Simulation summary

* Al4Co6FeNi (Pmmm), 1 + 1 superlattice: GGA-PBEsol average distance d_avg from Ni to the 8 nearest atoms 2.411 angstrom